With DD-PBE0 on HSE06 geometries, we obtain for Zn on Si's site in beta-Si3N4 (P63/m) (charge 0, spin 1, about Cs symmetry, nucleus: N with 3 Si at 1.73 to 1.76 Å, 2.84 Å from the atom with the most spin, mean of 2 alike) an isotropic hyperfine parameter A_iso of ¹⁴N of 2.55 MHz, a dipolar hyperfine coupling T of ¹⁴N (A∥ = A_iso + 2T) of 2.15 MHz, a ¹⁴N nuclear quadrupole coupling constant of -1.62 MHz and a N↑ − N↓ in the atom's Voronoi cell of 0.073 electrons.